When a molybdenum interstitial in zinc-blende GaAs (in its lowest form at each charge) is calculated with DD-r2SCAN, the minimum eigenvalue of the elastic dipole tensor P(q = +2), electron chemical potential at the VBM (positive for a defect that expands the host) is 5.2 eV, the elastic dipole tensor, middle principal component, q = +2, E_F at VBM, positive if the defect expands the lattice is 6.7 eV and the highest principal component of the elastic dipole tensor, P_max (charge state +2, Fermi level at the valence band maximum, positive for expansion of the host) is 6.7 eV.

When Sc on Si's site next to interstitial O in 4H-SiC (P63mc) (in its lowest form at each charge) is calculated with r²SCAN (remark: not checked against measurements), the lowest principal elastic dipole moment at charge 0 (positive sign: defect expands the lattice) is 10.0 eV, the middle principal value of the elastic dipole tensor P_ij at q = 0 (positive = expands the crystal) is 26.0 eV and the largest principal value of the elastic dipole tensor in charge state 0 (positive for lattice expansion) is 44.3 eV.

When a defect pair of indium-site magnesium and a phosphorus vacancy defect in zinc-blende InP (#216) (in its lowest form at each charge) is calculated with r²SCAN, the lowest principal elastic dipole moment at charge 0 (positive sign: defect expands the lattice) is -9.8 eV, the middle principal value of the elastic dipole tensor P_ij at q = 0 (positive = expands the crystal) is -4.0 eV and the largest principal value of the elastic dipole tensor in charge state 0 (positive for lattice expansion) is -2.9 eV.

When a defect pair of zinc-site silver and a lithium interstitial in zincite (ZnO) (in its lowest form at each charge) is calculated with HSE (remark: not checked against measurements), the minimum eigenvalue of the elastic dipole tensor P(q = +1), electron chemical potential at the VBM (positive for a defect that expands the host) is 7.9 eV, the elastic dipole tensor, middle principal component, q = +1, E_F at VBM, positive if the defect expands the lattice is 11.5 eV and the highest principal component of the elastic dipole tensor, P_max (charge state +1, Fermi level at the valence band maximum, positive for expansion of the host) is 13.4 eV.